Simulation summary

| formula | space group | system | method | remark | result |
|---|---|---|---|---|---|
| (2×1) Si(001) with H termination everywhere else | - | band of the Si-Cl stretch of Cl bonded to Si (mixed with the motion of the slab's own bonds; one mode per cell) at the reacting site before the step Cl* + H* → HCl(g) (with one atom from each of two neighbouring top atoms that aren't dimerised (SiH-Cl and GeH-H); each site atom also has an outer H), lateral cell size 2.4 nm² | rev-vdW-DF2 | - | harmonic wavenumber 508 cm^-1 |
| low-cristobalite SiO2(101) (single-silanol coverage: 4.9 nm⁻²) | - | band of the Si-I stretch of I bonded to Si (mixed with the skeletal bend at SiH2 bonded to I and O; one mode per cell) at the reacting site after the step O-H* + SiH2I2 → O-SiH2I* + HI, lateral cell size 1.6 nm² | DFT (PBEsol) | such values missed their lab check in r2SCAN+rVV10; the product may have lower forms; less sure, as it couples to atoms that were held | harmonic wavenumber 348 cm^-1 |
| monoclinic HfO2 | P21/c | C on O's site next to Si on Hf's site, charge +3, at a 3-fold site of O, C1 symmetry, local vibrational mode: the highest of 2, mainly a stretch of O-C | r2SCAN meta-GGA | its lab check passed, but had no case like this | harmonic wavenumber 1256 cm^-1; harmonic vibrational wavenumber after ¹²C → ¹³C isotopic substitution of the defect's C 1225 cm^-1; harmonic LVM frequency ω with ³⁰Si instead of ²⁸Si as the defect Si atom 1255 cm^-1; ¹⁸O-labelled mode wavenumber in the harmonic approximation (label replacing one ¹⁶O at 1.33 Å from the C of the defect) 1234 cm^-1 |
| beta-Si3N4 | - | boron-on-silicon substitution (B_Si), charge -1, Cs symmetry, local vibrational mode: the 3rd highest of 3, mostly of atoms other than the defect's B, in a phonon gap | PBEsol at r²SCAN's lattice | its lab check passed, but had no case like this; may lie within the host's longitudinal optical band | harmonic wavenumber 790 cm^-1 |